According to r2SCAN, NaNb6O15F (Amm2) has a field gradient Vzz (Na) of 0.67 ×10²¹ V/m², a field gradient's asymmetry (Na) of 0.29, a quadrupole coupling size (Na) of 1.68 MHz, a highest NQR line (Na) of 0.850 MHz, a field gradient Vzz (F) of 9.81 ×10²¹ V/m² and a field gradient's asymmetry (F) of 0.02.